DFT results

Q: What does DFT (r2SCAN) give for WRuIr6 (P4/mmm)?
A: The number of 5d electrons per tungsten atom in filled states is 4.8, the normalized first moment of the occupied W 5d projected density of states about E<sub>F</sub> is -3.94 eV, the number of 4d electrons per ruthenium atom in filled states is 7.2, the normalized first moment of the occupied Ru 4d projected density of states about E<sub>F</sub> is -3.12 eV, the number of 5d electrons per iridium atom in filled states is 7.8 and the normalized first moment of the occupied Ir 5d projected density of states about E<sub>F</sub> is -3.98 eV.

Q: What does DFT (r2SCAN) give for Ge<sub>4</sub>KPt<sub>4</sub> (I422, tetragonal)?
A: The number of 4p electrons per germanium atom in filled states is 2.7 and the normalized first moment of the occupied Ge 4p projected density of states about E<sub>F</sub> is -4.33 eV.

Task: estimate the r2SCAN+U result for MnO<sub>8</sub>RbS<sub>2</sub> (C2/m, monoclinic).
Answer: number of 2p electrons per oxygen atom in filled states 4.9 and band center ε_2p − E<sub>VBM</sub> of occupied O states -3.29 eV

Task: estimate the DFT (r2SCAN) result for Ca<sub>2</sub>Mg<sub>3</sub>Rh<sub>2</sub> (C2/m, monoclinic).
Answer: number of 4d electrons per rhodium atom in filled states 9.1 and normalized first moment of the occupied Rh 4d projected density of states about E<sub>F</sub> -1.89 eV

Task: estimate the r2SCAN+U+rVV10 result for eriochalcite (CuCl<sub>2</sub>·2H<sub>2</sub>O).
Answer: number of 3p electrons per chlorine atom in filled states 5.6 and band center ε_3p − E<sub>VBM</sub> of occupied Cl states -1.39 eV

Q: What does DFT (r2SCAN) give for H<sub>2</sub>HfO<sub>4</sub>Rb<sub>2</sub> (C2/m, monoclinic)?
A: The number of 1s electrons per hydrogen atom in filled states is 0.3 and the band center ε_1s − E<sub>VBM</sub> of occupied H states is -5.52 eV.

Q: What does DFT (r2SCAN) give for SrPtAuGa2 (P4/nmm)?
A: The number of 5d electrons per platinum atom in filled states is 9.1, the normalized first moment of the occupied Pt 5d projected density of states about E<sub>F</sub> is -3.51 eV, the number of 5d electrons per gold atom in filled states is 9.6, the normalized first moment of the occupied Au 5d projected density of states about E<sub>F</sub> is -4.98 eV, the number of 4s electrons per gallium atom in filled states is 1.4 and the normalized first moment of the occupied Ga 4s projected density of states about E<sub>F</sub> is -6.49 eV.

Task: estimate the DFT (r2SCAN) result for Ag<sub>2</sub>F<sub>6</sub>GaK (P2<sub>1</sub>/c, monoclinic).
Answer: number of 3p electrons per potassium atom in filled states 6.0, band center ε_3p − E<sub>VBM</sub> of occupied K states -11.41 eV, number of 4d electrons per silver atom in filled states 10, band center ε_4d − E<sub>VBM</sub> of occupied Ag states -0.73 eV, number of 4s electrons per gallium atom in filled states 0.4 and band center ε_4s − E<sub>VBM</sub> of occupied Ga states -6.76 eV

Q: What does r2SCAN+rVV10 give for C<sub>5</sub>H<sub>4</sub>O<sub>4</sub> (Cmcm, orthorhombic)?
A: The number of 2p electrons per carbon atom in filled states is 2.4, the band center ε_2p − E<sub>VBM</sub> of occupied C states is -4.27 eV, the number of 1s electrons per hydrogen atom in filled states is 0.7, the band center ε_1s − E<sub>VBM</sub> of occupied H states is -4.96 eV, the number of 2p electrons per oxygen atom in filled states is 4.3 and the band center ε_2p − E<sub>VBM</sub> of occupied O states is -3.38 eV.

Q: What does r2SCAN+U give for BFeO<sub>4</sub>Pb (Pnma, orthorhombic)?
A: The number of 2p electrons per boron atom in filled states is 1.0, the band center ε_2p − E<sub>VBM</sub> of occupied B states is -4.65 eV, the number of 2p electrons per oxygen atom in filled states is 5.0 and the band center ε_2p − E<sub>VBM</sub> of occupied O states is -3.08 eV.

Q: What does DFT (r2SCAN) give for Au<sub>2</sub>RhZn<sub>4</sub> (I4/mmm, tetragonal)?
A: The number of 4d electrons per rhodium atom in filled states is 8.9, the normalized first moment of the occupied Rh 4d projected density of states about E<sub>F</sub> is -2.34 eV, the number of 5d electrons per gold atom in filled states is 9.8, the normalized first moment of the occupied Au 5d projected density of states about E<sub>F</sub> is -5.05 eV, the number of 3d electrons per zinc atom in filled states is 10 and the normalized first moment of the occupied Zn 3d projected density of states about E<sub>F</sub> is -7.42 eV.

Task: estimate the DFT (r2SCAN) result for F<sub>6</sub>HfSn (C2/m, monoclinic).
Answer: number of 2p electrons per fluorine atom in filled states 5.6 and band center ε_2p − E<sub>VBM</sub> of occupied F states -3.91 eV